First-principles data

amorphous InGaZnO4 of low density (5.24 g/cm³), Zn atom (bonded to 4 O; 2.45 Å from the defect) at interstitial H (charge +1; as a hydroxyl; nearest metals Zn at 2.5 Å, In at 2.7 Å, Ga at 3.2 Å, Ga at 3.4 Å and Zn at 3.5 Å); r2SCAN (remark: not checked against measurements; a learned potential made the glass; without the cell's charged background, about 0.2 eV higher per unit of positive charge; with the core hole its sign may differ); initial-state Zn 1s binding-energy shift (relative to its element's mean in the defect-free film) 0.13 eV; initial-state Zn 1s binding-energy shift (relative to the same atom without the defect) 0.08 eV